{"compound": "CaBi₂TiO₆", "space_group": "R3, rhombohedral", "method": "r²SCAN", "computed Eg^dir [eV]": 3.399}
{"compound": "Ga₂AlAs₃", "space_group": "I4̄m2, tetragonal", "system": "(001) in-plane biaxial strain of +2.4%, no out-of-plane cell relaxation", "method": "HSE06@PBE", "computed band gap [eV]": 1.15}
{"compound": "Ga₂GeTe", "space_group": "Fdd2, orthorhombic", "system": "I4̄ site ordering", "method": "r²SCAN", "mean atomic volume [Å³/atom]": 26.5}
{"compound": "VRh₈", "space_group": "I4/mmm, tetragonal", "system": "P = 6 GPa", "method": "HSE", "computed band gap [eV]": 0.00}
{"compound": "Hf₃NbC₂Si₂", "space_group": "P3̄m1, trigonal", "system": "P3̄m1 ordered phase, 0% dissimilar pairs", "method": "r²SCAN", "N(E) within ~0.4 eV of EF [states/eV per atom]": 0.343}
{"compound": "Zr4AsSe5", "space_group": "C2/m", "system": "-2.4% biaxial strain in the (001) plane", "method": "GGA-PBEsol", "N(E) within ~0.2 eV of EF [states/eV per atom]": 0.358, "energy difference ΔE with respect to the unstrained lattice [meV/atom]": 12.60, "⟨σ∥⟩ (tension positive) [GPa]": -3.809}
{"compound": "Hf3TiC2S2", "space_group": "P-6m2", "method": "r²SCAN", "mean atomic volume [Å³/atom]": 14.2}
{"compound": "Y₆WO₁₂", "space_group": "R3̄, rhombohedral", "method": "GW (G0W0 from HSE06)", "computed Eg^dir [eV]": 5.336}